Task: estimate the PBE result for SrPbTi2O6 in Imm2.
Answer: calculated minimum direct energy gap 2.241 eV

Q: What does MACE-MPA-0 (machine-learned potential) give for Ga3AlAs4 in Amm2 (+2.25% shear strain between [100] and [010])?
A: The wavenumber of the lowest-lying optical phonon at the Brillouin zone centre (negative if imaginary) is 59.42 cm⁻¹.

Task: estimate the PBEsol result for ZrTi2N3 in P-3m1.
Answer: ρ_calc 6.257 g/cm^3, average nearest-neighbour interatomic distance 2.145 Å, unit cell dimension a 3.060 Å, c lattice constant 7.496 Å and mean distance between the titanium site and the 6 closest atoms 2.127 Å

Task: estimate the PBEsol result for Cs2ScTlCl6 in Fm-3m.
Answer: unit cell dimension a 10.93 Å, ρ_calc 3.700 g/cm^3, average nearest-neighbour interatomic distance 2.803 Å, shortest Sc–X distance (X in the first shell) 2.470 Å and maximum first-shell bond length around scandium 2.470 Å